DFT results

ZnBeTe2 (space group Cm), Cu at the Zn position (site 2 of 2), on 1 of 8 sublattice sites by PBEsol (remark: doubtful: it relaxed to a cell whose proportions differ from the given one's by over 8%) => substitution energy 1.1 eV